AlInCdO₄ (No. 160), Cl-for-O substitution (site 4 of 4), site fraction 1/16 | LDA | calculated widest gap near the Fermi level: 0.798 eV | calculated gap between filled and empty levels: 0.000 eV
W2Se3Te (P3m1), Bi substituting for Te, 1 in 4 | PBE+D3(BJ) (remark: doubtful: the moment doesn't fit the electron count, so bands are partly filled on this k-mesh) | calculated widest gap near the Fermi level: 0.424 eV | calculated gap between filled and empty levels: 0.000 eV